compound; case; theory; remark; zirconium 3d5/2 core-electron binding energy shift (ΔCEBE) from the same level in the substrate [eV]
hydroxylated monoclinic ZrO2(001), with 7.5 bridging OH per nm²; "surface Zr atom (bonded to 6 O, and to N of the adsorbate; 1.1 Å below the adsorbate-free surface's top heavy atom) beside the adsorbed product of the step O-H* + Ta(NMe2)5 → O-Ta(NMe2)4* + HNMe2, coverage 0.93 per nm²"; PBEsol ΔSCF on r2SCAN+rVV10 geometries; "its lab check passed, but had no case like this; the product may have lower forms; less sure for a transition metal in a compound"; -0.02